When layered hexagonal GaN doped with 20.8 cat% Sc, held flat (zero stress, one Ga38Sc10N48 special quasirandom structure (SQS)) is calculated with PBEsol (remark: not checked against measurements), the energy relative to the wurtzite phase is 283.0 meV per formula unit.

When the aqueous hydrolysis of the Si-N bond of SiF3-NHSiH3 (Si3N4 cluster model) assisted by F⁻ (3 additional explicit water molecules, 1 M etchant, associative mechanism) is calculated with ωB97M-V/SMD//B3LYP-D4 (remark: this method missed its lab check), the G_rel of the product complex (25 °C, reference: infinitely separated reactants) is -37.0 kJ/mol.

When a vacuum-separated ZrO2 (011) slab containing 12 cation planes and constructed from the non-centrosymmetric orthorhombic structure (space group Pca2_1) (Ps along c, 1×2 surface mesh, O²⁻ added to and removed from the positive and negative faces respectively, 1 each per 76 Å² cell) is calculated with r2SCAN+rVV10 (remark: not checked against measurements), the γ_surf (mean of both faces) is 1.79 J/m2, the ΔE vs. bulk monoclinic (P21/c) is 387.2 meV per cation, the energy of the parent bulk crystal relative to the bulk monoclinic (P21/c) phase is 34.8 meV per cation and the vacuum level difference between the polar faces (positive minus negative) is -0.09 eV.

We ran LDA on perovskite SrTiO3 with 1 Ti vacancy and 2 O vacancies in 4 formula units (lowest arrangement found, stress-free, space group Cm, pseudocubic axes a ≤ b ≤ c) (remark: not checked against measurements; functionals disagree on whether it's polar; omits the quantum motion that keeps real SrTiO3 non-polar; includes local shifts around the defects) and found that its site-averaged Ti polar displacement δa is 0.115 Å, its average Ti polar off-centering along b is 0.050 Å and its c component of the average Ti polar displacement is 0.000 Å.

When Pd3P (palladium phosphide) (space group Pnma) is calculated with optB88-vdW//rev-vdW-DF2 (remark: not checked against measurements; counts from a falsely ferromagnetic state of an element), the ΔfH at T = 298 K, harmonic, referenced to Pd(s) + black P is -0.428 eV per atom.

When the gas-phase ion-pair formation e⁻ + RuMe(CO) → RuMe⁻ + CO⁺ + e⁻ is calculated with B2GP-PLYP-D3(BJ)//ωB97X-D3(BJ) (remark: not checked against measurements), the thermochemical onset at 0 K is 15.71 eV.

When LaPd2Sb2 (space group P4/nmm) (r2SCAN structure) is calculated with HSE06 + Boltzmann transport with a constant mean free path (remark: the same calculation in r2SCAN missed its lab check), the apparent Hall density at T = 295 K based on the magnitude of the average RH is 1.99 ×10²² cm⁻³ and the Hall mobility μH at 295 K per nanometer of mean free path is 1.49 cm² V⁻¹ s⁻¹.

We ran r²SCAN on an O atom (bonded to 1 In and 2 Ga; 2.63 Å from the defect) at interstitial H (charge -1; as H on metal; nearest metals Zn at 1.6 Å, Zn at 1.8 Å, Ga at 2.6 Å, Zn at 2.7 Å and In at 3.2 Å) in amorphous InGaZnO4 (remark: such values missed their lab check; a learned potential made the glass; usually not the lowest form at this charge) and found that its C_Q(¹⁷O) is 6.37 MHz and its quadrupole asymmetry parameter η is 0.47.

We ran PBEsol on the band of the antisymmetric C-H stretch of CH3 bonded to Si (the lower in wavenumber of 2 such; 2 modes per cell) at the reacting site after the step SiMe3(NMe2) → SiMe3* + NMe2* on (0001)-oriented α-Al2O3 with a bare surface (simulation cell of 1.4 nm²) (remark: not checked against measurements; the product may have lower forms) and found that its out-of-plane IR intensity per cell is 4.2 km/mol.

When NH3 + Zr(OH)3(OZr(OH)3) → Zr(OH)3(NH2) + Zr(OH)4 (in water) (1 mol dm⁻³ in pure water, undissociated forms, no explicit solvent) is calculated with PBE0-D3(BJ)/SMD//B3LYP-D4 (remark: checked against only a few measurements), the G(products) − G(reactants) at 25 °C is 67.2 kJ/mol.

When cleavage through a sheet of interstitial H in the (111) plane of copper (space group Fm-3m) (6.03 H atoms/nm² (1 per 3 primitive surface cells), charge-neutral supercell, cleaved between atomic layers 2.06 Å apart) is calculated with r²SCAN, the unrelaxed W_sep at large separation is 2.513 J/m2.

We ran ωB97M-V//ωB97X-D3(BJ) on the electron-attachment-induced fragmentation of vapor-phase HfCl3(OH) into HfCl2(OH)⁻ and neutral Cl (remark: not checked against measurements) and found that its thermochemical onset at 0 K is 4.23 eV.

When interstitial Au in zinc-blende GeSi (space group F-43m) is calculated with DD-RSH-CAM (remark: a lower state may be missing; a further charge may be stable; this method missed its lab check), the maximum stable charge state is 1 e and the minimum stable charge q_min is 0.00 e.

We ran binary-encounter-Bethe (BEB) theory on Hartree-Fock orbitals with an ωB97M-V threshold on gaseous Ga(acac)3 (name: tris(acetylacetonato)gallium) (remark: not checked against measurements) and found that its total ionisation cross section σ_ion for 70 eV electrons is 44.1 Å², its total ionisation cross section σ_ion for 100 eV electrons is 44.0 Å², its total ionisation cross section σ_ion for 200 eV electrons is 36.4 Å², its total ionisation cross section σ_ion for 500 eV electrons is 22.1 Å² and its total ionisation cross section σ_ion for 1000 eV electrons is 13.6 Å².

We ran r2SCAN-D4//ωB97X-D3(BJ) on gaseous imidazole (remark: this method's mean absolute error is over its lab check's limit) and found that its vertical ionization potential is 8.90 eV.

We ran PBEsol on HSE06 geometries on a complex of interstitial Co and substitutional B in c-silicon (charge 0, spin 1, about C3v symmetry, nucleus: Co with 1 B at 2.17 Å and 9 Si at 2.44 to 2.79 Å, part of the defect and with the most spin) (remark: not checked against measurements) and found that its ⁵⁹Co nuclear quadrupole coupling constant is 2.25 MHz.

When the reaction B-O + NH3 → B-NH2 + H-O of one molecule with one B-O bond in amorphous Si28B6P4O75 (BPSG, 3 B : 2 P : 14 Si) (attack at B 3-fold coordinated by O, leaving O linked to 1 B and 1 Si with a 149° bond angle, one 1.36 Å bond chosen for low product energy) is calculated with r2SCAN on r2SCAN+rVV10 geometries (remark: not checked against measurements; the glass is a bond-switching model), the energy of the pre-reaction complex relative to the gas-phase molecule and the bare glass is -0.69 eV.

When a vanadium dopant on a Sn site in rutile tin dioxide (charge +1, defect conc. 1E20 cm-3, w/o free-carrier scattering) is calculated with PBEsol (partly with r2SCAN force constants) + T-matrix and Boltzmann transport (remark: the same calculation in r2SCAN missed its lab check on dopants that give free carriers; the defect's scattering is probably a little low; the change in the bonds probably reaches beyond the atoms calculated), the mean phonon-defect scattering rate at 1.5 THz (force-constant perturbation only) is 36 ns⁻¹, the mean phonon-defect scattering rate at 2 THz (force-constant perturbation only) is 12 ns⁻¹, the mean phonon-defect scattering rate at 3 THz (force-constant perturbation only) is 65 ns⁻¹, the mean phonon-defect scattering rate at 4 THz (force-constant perturbation only) is 61 ns⁻¹, the mean phonon-defect scattering rate at 6 THz (force-constant perturbation only) is 54 ns⁻¹ and the mean phonon-defect scattering rate at 8 THz (force-constant perturbation only) is 130 ns⁻¹.

We ran scalar-relativistic Hartree-Fock on an isolated pair of neutral I and Re atoms (lowest electronic state found, relative to the separate atoms) (remark: not checked against measurements; lacks spin-orbit coupling, which matters here) and found that its V(r = 2 Å) is 4.738 eV, its V(r = 2.2 Å) is 0.641 eV and its V(r = 2.4 Å) is -1.247 eV.

When (cyclopentadienyl)trimethoxohafnium adsorbed on a full inhibitor layer of bis(dimethylamino)dimethylsilane (bound by SiMe2(NMe2)2 → SiC4H12N* + C2H6N*; 1.3 per nm²), less one molecule per cell, on clean (110) surface of tungsten (supercell area of 1.48 nm²) is calculated with transition-state theory on r2SCAN+rVV10 (remark: not checked against measurements; with estimated vibrations), the activation energy of non-dissociative desorption at 250 °C (Arrhenius) is 2.99 eV, the log10 of the prefactor of molecular desorption in s⁻¹ at 250 °C is 24.4, the log10 of the molecular desorption rate constant in s⁻¹ at 150 °C is -11.3, the log10 of the molecular desorption rate constant in s⁻¹ at 250 °C is -4.5 and the log10 of the molecular desorption rate constant in s⁻¹ at 350 °C is 0.1.

We ran RPBE ΔSCF on r2SCAN+rVV10 geometries on a surface Ta atom (bonded to 5 N, and to O of the adsorbate; 0.1 Å below the adsorbate-free surface's top heavy atom; Ta-N 1.96 to 2.35 Å, Ta-adsorbate O 1.94 Å) beside reacted O3 (split into 3 × O (on Ta)) on bare cubic TaN(100), distorted (coverage 0.65 per nm²) (remark: its lab check passed, but had no case like this; the thin slab distorts; the surface is metastable, as it has a lower form; the slab is probably too thin, so it may be 0.4 eV off; other products may be lower) and found that its Ta 4f7/2 relative binding energy (substrate line set to zero) is 0.40 eV.

When the Σ27 (552)[1-10] symmetric tilt grain boundary in bcc Ta is calculated with RPBE (remark: the same calculation in r2SCAN missed its lab check; may depend on the cell's size), the GB energy is 1.243 J/m2.

When the reaction CHNC* → HCN* + C* on Mo(111) is calculated with r2SCAN+rVV10//rev-vdW-DF2 (remark: not checked against measurements), the reaction energy relative to isolated adsorbed species, without coadsorbate interactions is -0.72 eV.

We ran r²SCAN on a Ge vacancy close to the interface of a Si0.75Ge0.25 epilayer pseudomorphically strained to Si(001) (4.9 Å into Si0.75Ge0.25 from interface 1, local environment 1 Ge + 3 Si) (remark: one site in one model; one charge is only metastable; the same calculation in HSE06 missed its lab check) and found that its defect transition level (+2/+1) above EV of Si0.75Ge0.25 is -0.28 eV and its defect transition level (+1/0) above EV of Si0.75Ge0.25 is -0.22 eV.